Computed values

Task: estimate the DFT (PBEsol) result for Ta3NbRu12 [Im-3m].
Answer: bulk modulus 303 GPa

Q: What does hybrid DFT (HSE06) give for Au substituting for Zn (site 4 of 4) in Zn4STe3 [P3m1] (1 in 16) (remark: doubtful: it includes the strain energy of another functional's geometry)?
A: The substitution energy is 1.65 eV.

Task: estimate the DFT (r2SCAN) result for a germanium-on-arsenic substitution (Ge_As) (site 1 of 2) in orthorhombic ordered In0.5Al0.5P0.25As0.75 [Amm2] (1 in 12).
Answer: lattice constant a 4.087 Å, lattice constant b 8.273 Å, lattice constant c 11.78 Å, mean distance from the doped site to its 4 nearest neighbours 2.534 Å and change in volume per atom 0.251 %

Q: What does DFT (PBEsol) give for a (11-20) slab of hexagonal SrZnOTe [P63mc] (8.3 Å film)?
A: The electron affinity is 2.29 eV.

Q: What does DFT-LDA give for triclinic Ir4P3N5 [P1] (remark: doubtful)?
A: The hole mass (harmonic mean over directions) is 0.454 m_e.

Q: What does DFT (PBEsol) give for a neutral chromium-on-zinc antisite defect (Cr_Zn) in rhombohedral Zn2CrAl3O8 [R-3m] (28-atom cell)?
A: The net spin moment of the cell is 10 μB and the largest spin moment on one atom is 3.059 μB.

Q: What does rev-vdW-DF2 give for a (11-20) slab of rhombohedral In2CoNiSb2 [R3m] (8.7 Å film)?
A: The work function is 4.64 eV.

Task: estimate the DFT (PBEsol) result for a (100) slab of tetragonal Ta3Mo [I4/mmm] (4.6 Å film).
Answer: density of states within about 0.2 eV of the Fermi level 1.377 states/eV per atom

Task: estimate the r2SCAN+SOC result for a zinc-on-copper substitution (Zn_Cu) in tetragonal BaLaCuO4 [I4mm] (1 in 5) (remark: doubtful: the average over energy may be far from the value at the Fermi level itself, and can even change the other way).
Answer: density of states within about 0.4 eV of the Fermi level 0.259 states/eV per atom

Task: estimate the DFT (r2SCAN) result for TiCuAl2 [P1].
Answer: lattice constant a 2.790 Å, lattice constant b 2.790 Å and lattice constant c 9.035 Å

Q: What does vdW-DF-cx give for a (11-20) slab of trigonal ordered Rb0.5K2.5P [P3m1] (14.1 Å film)?
A: The electron affinity is 1.18 eV.

Q: What does hybrid DFT (HSE06) give for a (11-20) slab of ilmenite ZnSnO3 (10.6 Å film)?
A: The surface energy is 1.25 J/m2.

Task: estimate the PET-OMat-S (machine-learned potential) result for a (10-10) slab of trigonal Li3LaAs2 [P-3m1] (18.7 Å film).
Answer: surface energy 1.00 J/m2

Q: What does hybrid DFT (HSE06) give for monoclinic YFeF6 [C2/m] (remark: doubtful: it includes the strain energy of another functional's geometry)?
A: The energy of formation is -3.41 eV/atom.

Task: estimate the DFT (PBEsol) result for the (11-20) surface of LiTaO2 [P63/mmc] (7.2 Å film).
Answer: electron affinity 3.08 eV

Q: What does DFT (PBEsol) give for a gold-on-scandium substitution (Au_Sc) in CrB-type ScSi [Cmcm] (1 in 14)?
A: The density of states within about 0.4 eV of the Fermi level is 0.509 states/eV per atom.